PBE gives GaAl2As3 (I-4m2) (+2% biaxial strain in the (001) plane) a volume per atom of 24.1 Å³ per atom.